Simulation summary

Q: What does EAM (force field) give for orthorhombic Mo3Co3Pt2 [Pmm2]?
A: The lowest optical phonon at the zone centre (negative if imaginary) is 53.57 cm⁻¹.